Within PBEsol, PtCuAl4 (space group R-3m) is found to have a ΔE_f of -0.52 eV atom⁻¹. The (110) surface of CdIn (space group P4/nmm) (6.7 Å film) was studied in PBE+D3 (remark: doubtful: it includes the strain energy of another functional's geometry), where its surface energy σ equals 0.59 J/m2. Be₄TiV (space group #216) was studied in PBEsol, where its average DOS within approximately ±0.4 eV of the Fermi level equals 0.645 states/eV per atom, its spin polarization P close to the Fermi level equals -34.93 % and its largest on-site spin moment equals 1.378 Bohr magnetons. Within PET-MAD-S 1.6+D3(BJ) (machine-learned potential), Ga₂In₂Se₃Te (space group #6) (remark: without LO-TO splitting) is found to have a highest optical phonon frequency at Γ of 259 cm⁻¹. Within optB88-vdW, the (0001) surface of ilmenite-type LiNbO₃ (space group #148) (t_film = 14.2 Å) is found to have an ionisation energy of 6.92 eV. Within SevenNet-0 (machine-learned potential), a Si-for-Pd substitution in AuCu3-type Pd₃Sc (sublattice concentration 1/24) is found to have a substitution energy E_sub of -0.01 eV. Within PBE+D3(BJ), the (010) surface of Al₄AsP₂Sb (space group #8) (t_film = 8.1 Å) (remark: doubtful: it includes the strain energy of another functional's geometry) is found to have a surface energy σ of 0.92 J/m2. A neutral P monovacancy (site 3 of 4) in AlIn₆P₇ (space group #119) (28-atom simulation cell, with respect to the elemental phases) was studied in PBE+D3 (remark: doubtful: it includes the strain energy of another functional's geometry), where its energy of formation equals 2.70 eV. Within revPBE, a neutral Si-on-C antisite (next to 3 Si and 1 Ta) in TaSiC2 (space group P63mc) (32-atom cell, from the pure elements) (remark: doubtful: it includes the strain energy of another functional's geometry) is found to have an energy of formation of 2.34 eV. Within PBEsol, the (112̄0) surface of GeSeSn₄Te₄ (space group #160) (t_film = 6.5 Å) is found to have an electron affinity (EA) of 4.21 eV. Within r2SCAN, kappa-AlCFe₃ is found to have an average DOS within approximately ±0.4 eV of the Fermi level of 0.704 states/eV per atom, a spin polarization P close to the Fermi level of -46.64 % and a largest on-site spin moment of 1.996 Bohr magnetons. The (010) surface of NiAl3 (space group C2/m) (8.3 Å film) was studied in EAM (force field), where its surface energy σ equals 1.36 J/m2. Within PBEsol, the (10-10) surface of α-Ta2C (space group P-3m1) (8.0 Å film) is found to have a work function φ of 3.77 eV. Within PBEsol, the (111) surface of Ir₃Mo (space group #221) (t_film = 6.7 Å) is found to have a surface energy σ of 2.68 J/m2. Within RPBE, Al₃InO₆ (space group #146) is found to have a computed largest gap near E_F of 3.886 eV and a computed E_LUMO − E_HOMO of 3.886 eV. The (010) surface of Ge₂SSe (space group #8) (t_film = 3.8 Å) was studied in RPBE, where its electron affinity (EA) equals 3.77 eV.